{"formula": "gas-phase reaction GaH2(NEtMe) → GaH + HNEtMe", "xc": "PBE0-D3(BJ)", "magnitude of the imaginary vibrational frequency at the first-order saddle point [cm-1]": 1368, "d(Ga-H) of the breaking bond in the transition state [angstrom]": 1.629, "d(Ga-N) of the breaking bond in the transition state [angstrom]": 2.007, "interatomic distance between nitrogen and hydrogen in the transition state, for the bond that forms [angstrom]": 1.555}
{"formula": "polar o-phase (Pca21) ZrO2 (001) film with 6 layers of metal ions and vacuum on both sides", "case": "polar axis along c, 1×2 supercell (53 Å²) with 2 OH⁻ adsorbed on the positive surface and 2 H⁺ on the negative surface, 2 Al substituting for Zr and 1 oxygen vacancy, dopants in the outermost cation layer of the negative polar surface", "xc": "r2SCAN+rVV10", "remark": "not checked against measurements; includes a lasting rearrangement of the host", "average effective coordination number of Al": 3.95, "mean aluminum bond length ⟨d⟩ [angstrom]": 1.770, "avg. Al partial charge (Bader) [e]": 2.48, "nearest-neighbor Al–Al distance [angstrom]": 2.71, "nearest oxygen vacancy–aluminum distance [angstrom]": 3.26, "mean Δ(bond vector) far from dopants [angstrom]": 0.01}
{"formula": "bare, unpassivated NiSi(010) (space group No. 62, Pnma setting, b shortest)", "case": "surface Ni atom (bonded to 4 Si, and to 2 C of the adsorbate; 0.2 Å above the adsorbate-free surface's top heavy atom) beside intact adsorbed aniline, at a coverage of 0.89/nm²", "xc": "r2SCAN ΔSCF on r2SCAN+rVV10 geometries", "remark": "its lab check passed, but had no case like this; the thin slab distorts; the surface is metastable, as it has a lower form; its calibration, in a metal, may not carry over", "binding energy of the Ni 2p3/2 photoemission line (zero at the Fermi level, calibrated using one measured line) [eV]": 853.17}
{"formula": "gaseous difluoromethane (CH2F2)", "case": "C atom (bonded to 2 H and 2 F), gas phase, single molecule", "xc": "PBEsol ΔSCF on r2SCAN+rVV10 geometries", "C 1s core ionization energy (vacuum-level reference, calibrated using one measured peak) [eV]": 296.21, "C 1s BE shift from C with 4 bonded H neighbors in CH4 vapor [eV]": 5.37}
{"formula": "clean (0001) facet of Ru", "case": "reaction RuCpEt(CO)2 → Ru(C5H5)Et(CO)* + CO* (RuCpEt(CO)2 = dicarbonyl(cyclopentadienyl)(ethyl)ruthenium) at a full inhibitor layer of acetic acid (bound by AcOH → C2H3O2* + ½ H2; 7.6 per nm²), less one molecule per cell,, cell footprint 1.57 nm², gas pressure set to 10 Pa", "xc": "transition-state theory on rev-vdW-DF2//r2SCAN+rVV10", "remark": "not checked against measurements; a structure isn't fully relaxed; from a constrained structure, not a true saddle; the final products' energy is unknown; with estimated vibrations", "log₁₀ of the net reaction rate per surface site (s⁻¹) at 150 °C, side reactions ignored": -30.1, "log₁₀ of the net reaction rate per surface site (s⁻¹) at 250 °C, side reactions ignored": -24.9, "log₁₀ of the net reaction rate per surface site (s⁻¹) at 350 °C, side reactions ignored": -21.4}
{"formula": "ZrO2 (polar orthorhombic Pca2₁) doped with Mg on 3.12% of the cation sublattice and charge-balanced by vacancies on 1.56% of O sites", "case": "in-plane cell vectors of the polar phase's (001) plane scaled by +2% biaxial strain, own orientation of lowest energy, one special quasi-random Zr31MgO63 cell", "xc": "LDA", "remark": "not checked against measurements", "computed band gap (counting any defect levels) [eV]": 3.6}
{"formula": "fluorinated monoclinic HfO2(-111), with 18.3 F per nm²", "case": "reaction Hf(hfac)4* → Hf vacancy + Hf(hfac)4(g) at a top Hf atom (originally bonded to already come out onto the surface, 6.3 Å from its site, and has 6 F), in a rebuilt form of the surface, 1.31 nm² cell", "xc": "RPBE//r2SCAN+rVV10", "remark": "not checked against measurements; crowded by its periodic images; the surface has many rebuilt forms, and lower ones may exist; the surface is metastable, as it has a lower form", "E_des of the etch product [eV]": -2.26}
{"formula": "gaseous BH2(NH2)", "case": "name: aminoborane", "xc": "ωB97M-V//ωB97X-D3(BJ)", "ΔE for cation relaxation from the neutral equilibrium structure [eV]": -0.79}